Calculated properties

| Formula | Symmetry | System | Theory | Remark | Result |
|---|---|---|---|---|---|
| 4H-carborundum | P6_3mc, hexagonal | V_{C}-Sc_{Si} pair, on the hexagonal site of C and the quasi-cubic site of Si, net spin 0 μB at charge -1 and 1 μB at charge -2 | r²SCAN | the spin is unsure; a lower electronic state was found; such values missed their lab check | emission bandwidth at 0 K for hole capture by a center of charge -2 0.37 eV |
| zinc blende gallium monoarsenide | F-43m, cubic | H_{i}-N_{As} pair, net spin 0 μB at charge +1 and 1 μB at charge 0 | DD-r²SCAN | such values missed their lab check | emission bandwidth at 0 K for hole capture by a center of charge 0 0.19 eV |
| α-aluminium oxide | R-3c, rhombohedral | Re_{Al} center, net spin 0 μB at charge +4 and 1 μB at charge +3 | HSE | an unsure charge correction; such values missed their lab check | full width at half maximum of the emission band at 0 K for electron capture at charge +4 0.68 eV |
| m-zirconium oxide | - | Mn_{Zr} center, net spin 3 μB at charge 0 and 4 μB at charge -1 | DD-r²SCAN | the host also self-traps holes; such values missed their lab check | emission bandwidth at 0 K for hole capture by a center of charge -1 0.55 eV |
| BN (boron nitride) | F-43m, cubic | Co_{B} center, net spin 1 μB at charge +1 and 2 μB at charge 0 | DD-r²SCAN | such values missed their lab check | full width at half maximum of the emission band at 0 K for electron capture at charge +1 0.56 eV; emission bandwidth at 0 K for hole capture by a center of charge 0 0.48 eV |
| HfZrO4 (hafnium zirconate) | Pc, monoclinic | Ta_{Hf} center, net spin 2 μB at charge -1 and 1 μB at charge -2 | HISS | one charge is never the lowest (negative U); the host also self-traps holes; such values missed their lab check | emission bandwidth at 0 K for hole capture by a center of charge -2 0.47 eV |
| beta-trisilicon tetranitride | - | P_{Si}-P_{Si} pair, net spin 1 μB at charge +1 and 0 μB at charge 0, in a metastable form at charge 0 | HSE | one charge is never the lowest (negative U); such values missed their lab check | full width at half maximum of the emission band at 0 K for electron capture at charge +1 0.58 eV; emission bandwidth at 0 K for hole capture by a center of charge 0 0.61 eV |
| monoclinic hafnium dioxide | - | V_{O}-Al_{Hf} pair, on the O site with 4 Hf neighbours at a mean 2.20 Å, net spin 0 μB at charge -1 and 1 μB at charge -2 | HSE | the pair isn't bound at some charges; the host also self-traps holes; such values missed their lab check | emission bandwidth at 0 K for hole capture by a center of charge -2 0.49 eV |
| C | Fd-3m | Sc on C's site, net spin 0 μB at charge +1 and 1 μB at charge 0 | DD-r²SCAN | the spin is unsure; may be a broken-symmetry spin state; such values missed their lab check | full width at half maximum of the emission band at 0 K for electron capture at charge +1 0.24 eV; emission bandwidth at 0 K for hole capture by a center of charge 0 0.24 eV |
| 2H-aluminium nitride | - | Mo_{Al} center, net spin 1 μB at charge +2 and 2 μB at charge +1 | r²SCAN | such values missed their lab check | full width at half maximum of the emission band at 0 K for electron capture at charge +2 0.56 eV |
| cubic Y2O3 | Ia-3 | Si on Y's site, on the Y site with 6 O neighbours at a mean 2.28 Å, net spin 0 μB at charge -1 and 1 μB at charge -2, in a metastable form at charge -1 | r²SCAN | it has rearranged away from the named sites; the host also self-traps holes; such values missed their lab check | emission bandwidth at 0 K for hole capture by a center of charge -2 0.49 eV |
| rutile SnO2 | P42/mnm | Ag on Sn's site, net spin 1 μB at charge 0 and 2 μB at charge -1 | DD-r²SCAN | such values missed their lab check | full width at half maximum of the emission band at 0 K for electron capture at charge 0 0.57 eV; emission bandwidth at 0 K for hole capture by a center of charge -1 0.45 eV |
| rutile titanium(IV) oxide | P4_2/mnm, tetragonal | Os_{Ti} center, net spin 0 μB at charge +4 and 1 μB at charge +3 | HISS | an unsure charge correction; depends on the cell's size; such values missed their lab check | full width at half maximum of the emission band at 0 K for electron capture at charge +4 0.49 eV |
| A-type lanthanum(III) oxide | - | C_{O} center, net spin 1 μB at charge +5 and 0 μB at charge +4, in a metastable form at charge +5 | HISS | it has rearranged away from the named sites; one charge is never the lowest (negative U); an unsure charge correction; such values missed their lab check | full width at half maximum of the emission band at 0 K for electron capture at charge +5 0.59 eV |
| sinoite (disilicon dinitride oxide) | - | Cr_{Si} center, net spin 1 μB at charge +1 and 2 μB at charge 0 | HISS | such values missed their lab check | full width at half maximum of the emission band at 0 K for electron capture at charge +1 0.66 eV |
| alpha-quartz silicon(IV) oxide | P3_221, trigonal | Zr_{Si}-Zr_{Si} pair, net spin 0 μB at charge 0 and 1 μB at charge -1, in a metastable form at charge 0 | DD-r²SCAN | the same atoms are lower as another defect; the pair isn't bound at some charges; such values missed their lab check | emission bandwidth at 0 K for hole capture by a center of charge -1 0.65 eV |
| HfSiO4 | I41/amd | F on O's site, net spin 1 μB at charge 0 and 0 μB at charge -1 | r²SCAN | one charge is never the lowest (negative U); such values missed their lab check | emission bandwidth at 0 K for hole capture by a center of charge -1 0.71 eV |
| diamond cubic elemental silicon | - | C_{i}-Zn_{Si} pair, net spin 0 μB at charge 0 and 1 μB at charge -1, in a metastable form at charge 0 | HSE | the same atoms are lower as another defect; such values missed their lab check | full width at half maximum of the emission band at 0 K for electron capture at charge 0 0.10 eV; emission bandwidth at 0 K for hole capture by a center of charge -1 0.10 eV |
| InGaZnO4 (indium gallium zinc oxide) | P2/m, monoclinic | V_{Ga}-Hf_{In} pair, with its cations ordered, on the In site with 6 O neighbours at a mean 2.19 Å, net spin 1 μB at charge -1 and 0 μB at charge -2 | DD-r²SCAN | such values missed their lab check | emission bandwidth at 0 K for hole capture by a center of charge -2 0.44 eV |
| zinc blende aluminium arsenide | F-43m, cubic | V_{Al} center, net spin 1 μB at charge -2 and 0 μB at charge -3 | HISS | such values missed their lab check | full width at half maximum of the emission band at 0 K for electron capture at charge -2 0.20 eV; emission bandwidth at 0 K for hole capture by a center of charge -3 0.17 eV |
| wurtzite GaN | P63mc | F on N's site next to S on N's site, net spin 1 μB at charge +2 and 0 μB at charge +1 | HISS | one charge is never the lowest (negative U); the pair isn't bound at some charges; such values missed their lab check | full width at half maximum of the emission band at 0 K for electron capture at charge +2 0.44 eV; emission bandwidth at 0 K for hole capture by a center of charge +1 0.45 eV |
| zinc-blende GaP | F-43m | Ir on Ga's site, net spin 3 μB at charge -1 and 2 μB at charge -2 | HISS | the spin is unsure; such values missed their lab check | full width at half maximum of the emission band at 0 K for electron capture at charge -1 0.14 eV; emission bandwidth at 0 K for hole capture by a center of charge -2 0.15 eV |
| zinc blende ZnS | - | Au_{Zn} center, net spin 2 μB at charge +1 and 1 μB at charge 0 | HSE | such values missed their lab check | full width at half maximum of the emission band at 0 K for electron capture at charge +1 0.19 eV |